{"compound": "the gas-phase protolysis TaHCp2(OH)2 + H2O → TaCp2(OH)3 + H2", "method": "ωB97X-D3(BJ)", "d(Ta–O) of the new bond in the first product [Å]": 1.94, "Mayer bond order of the new Ta-O bond in the first product": 1.16, "q_Ta (Hirshfeld, product 1) [e]": 0.72, "second-product H–H separation for the newly formed bond [Å]": 0.76, "Mayer bond order between the two newly bonded H atoms of the second product": 1.00}
{"compound": "the second transition state in the aqueous cleavage of the Ta-O bond of TaO(OH)2-OTaO(OH)2 (a cluster model of Ta2O5) by H3PO4", "system": "6 further explicit waters, etchant at 1 mol/L, a path on which the metal first binds the new group; at this point: H transfer", "method": "B3LYP-D4/C-PCM", "length of the Ta–O bond to the leaving group [Å]": 2.074, "imaginary frequency magnitude [cm-1]": 580}